Computed values

According to r2SCAN+SOC, Ag3BiTe4 in C2/m has a density of states within about 0.2 eV of the Fermi level of 0.380 states/eV per atom.